Simulation summary

r²SCAN+rVV10 predicts that monoclinic CsSc16Hf12B6S24 (P2/m) has a flatness of the crystal's equilibrium form of 4.31, a Wulff area ratio A_{hkl}/A_total for the dominant form of 70 % and an energy of formation of a 5 nm nanocrystal of -1.681 eV/atom.
r²SCAN+rVV10 predicts that trigonal Hg4CdTe5 (P3m1) has a flatness of the crystal's equilibrium form of 1, a Wulff area ratio A_{hkl}/A_total for the dominant form of 44 % and an average surface energy of the equilibrium crystal shape of 0.31 J/m^2.
r2SCAN gives orthorhombic TlCaVO4 (Pnma) a flatness of the crystal's equilibrium form of 1.34.
r2SCAN predicts that hexagonal Hf11Sn2N10 (P-6m2) has a flatness of the crystal's equilibrium form of 3.64, a Wulff area ratio A_{hkl}/A_total for the dominant form of 67 %, an average surface energy of the equilibrium crystal shape of 0.89 J/m^2, an energy of formation of a 5 nm nanocrystal of -1.528 eV/atom and a Wadell sphericity of the Wulff polyhedron of 0.67.